DFT results

SnPtSe4 [P2/m], sheet, 2 ML by PBE+D3(BJ) => mean distance to the nearest neighbour 2.560 Å, height between the outermost atoms 8.434 Å, mean spacing of the layers 5.411 Å